Calculated properties

Calculations on monoclinic Ga₂InN₃ [Cc] with r²SCAN yield a C44 of 78.9 GPa, a C55 of 74.4 GPa, a C66 of 102 GPa, a C15 of 38.7 GPa, a C25 of -35.6 GPa and a C35 of 0.7 GPa.

Calculations on rhombohedral Ag₂Sr₂Zn₁₅ [R3̄m] with r²SCAN yield an E_f of -0.19 eV/atom.

Calculations on tetragonal Co₁₃La₆Sn [I4/mcm] with r²SCAN yield a saturation magnetisation μ_0M_s of 0.64 T and a spin polarization ratio at the Fermi level of -31 %.

Calculations on orthorhombic Ir₅NbTi₂ [Pbam] with r²SCAN yield a wavelength of the reflectance dip of 520 nm and a reflectance R(λ_dip) of 57 %.